| formula | symmetry | functional | calculated Eg (G0W0) [eV] |
|---|---|---|---|
| lithium hexafluoroarsenate(V) | No. 148 | G₀W₀@r2SCAN | 11.46 |